{"formula": "RuNi", "sg": "P3m1", "case": "(112̄0) surface, d_slab = 7.9 Å", "xc": "DFT-r2SCAN", "nearest-neighbor distance averaged over all atoms [Å]": 2.433, "film thickness (nucleus to nucleus) [Å]": 6.565, "shortest interatomic contact [Å]": 2.371}
{"formula": "LiBaP", "sg": "P63/mmc", "case": "(11-20) surface, 11.2 Å film", "xc": "DFT-HSE06", "nearest-neighbor distance averaged over all atoms [Å]": 2.711, "film thickness (nucleus to nucleus) [Å]": 9.128, "shortest interatomic contact [Å]": 2.339}
{"formula": "TaRu₂", "sg": "I4₁/amd", "case": "(001) surface, d_slab = 12.0 Å", "xc": "DFT-r2SCAN", "nearest-neighbor distance averaged over all atoms [Å]": 2.669, "film thickness (nucleus to nucleus) [Å]": 10.06, "shortest interatomic contact [Å]": 2.621}
{"formula": "Ti₄PdS₈", "sg": "I4̄m2", "case": "(001) surface, d_slab = 9.9 Å", "xc": "DFT-r2SCAN", "nearest-neighbor distance averaged over all atoms [Å]": 2.353, "film thickness (nucleus to nucleus) [Å]": 7.993, "shortest interatomic contact [Å]": 2.262}
{"formula": "MgMnAu2", "sg": "Fm-3m", "case": "(110) surface, 9.0 Å film", "xc": "DFT-r2SCAN", "nearest-neighbor distance averaged over all atoms [Å]": 2.762, "film thickness (nucleus to nucleus) [Å]": 6.971, "shortest interatomic contact [Å]": 2.737}
{"formula": "ScTi₄Ir₅", "sg": "P4/mmm", "case": "(101) surface, d_slab = 8.7 Å", "xc": "DFT-r2SCAN", "nearest-neighbor distance averaged over all atoms [Å]": 2.575, "film thickness (nucleus to nucleus) [Å]": 8.068, "shortest interatomic contact [Å]": 2.490}
{"formula": "TiMnSb", "sg": "P4/nmm", "case": "(100) surface, d_slab = 10.2 Å", "xc": "DFT-PBEsol", "remark": "doubtful", "nearest-neighbor distance averaged over all atoms [Å]": 2.450, "film thickness (nucleus to nucleus) [Å]": 8.449, "shortest interatomic contact [Å]": 2.338}
{"formula": "MgSn₄Te₅", "sg": "R3̄m", "case": "(112̄0) surface, d_slab = 4.4 Å", "xc": "DFT-r2SCAN", "nearest-neighbor distance averaged over all atoms [Å]": 2.909, "film thickness (nucleus to nucleus) [Å]": 2.443, "shortest interatomic contact [Å]": 2.876}